r2SCAN+rVV10 gives BiCo2MoO4NF2 in I4mm, tetragonal a net magnetic moment μ of 0.00 μ_B/atom. r2SCAN+rVV10 predicts that Sr2SnC3 in P-1, triclinic has a net magnetic moment μ of 0.00 μ_B/atom.